Calculations on H$_{2}$O$_{2}$* dissociation to OOH* + H* on CH$_{2}$CHCH$_{2}$/Ir(111) with 2.9 CH$_{2}$CHCH$_{2}$ species/nm² (A = 1.03 nm²) with rev-vdW-DF2 yield an O-H bond length in the transition state (breaking bond) of 1.36 Å, a rigid-slab imaginary frequency at the first-order saddle point, given as a positive number of 1032 1/cm, a q$_{ads}$(TS), net Bader charge of -0.26 e and an E$_{ZPE}$(TS) − E$_{ZPE}$(IS) of -0.17 eV.
Calculations on CH$_{3}$CH$_{2}$OH* dissociation to CH$_{3}$CH$_{2}$O* + H* on PF$_{3}$/Mo(110) with 3.6 PF$_{3}$ species/nm² (A = 1.12 nm²) with rev-vdW-DF2 yield an O-H bond length in the transition state (breaking bond) of 1.18 Å, a rigid-slab imaginary frequency at the first-order saddle point, given as a positive number of 988 1/cm, a q$_{ads}$(TS), net Bader charge of -0.26 e and an E$_{ZPE}$(TS) − E$_{ZPE}$(IS) of -0.19 eV.
Calculations on the reaction COH* → CO* + H* on Al/Cu-terminated θ-CuAl2(101) with rev-vdW-DF2 yield an O-H bond length in the transition state (breaking bond) of 1.36 Å, a rigid-slab imaginary frequency at the first-order saddle point, given as a positive number of 1320 1/cm, a q$_{ads}$(TS), net Bader charge of -2.54 e and an E$_{ZPE}$(TS) − E$_{ZPE}$(IS) of -0.17 eV.